Computed values

Task: estimate the r2SCAN+U result for Lu2V2O7 (P1, No. 1).
Answer: mean on site force constant (Lu) 239 N/m, mean on site force constant (V) 525 N/m and mean on site force constant (O) 204 N/m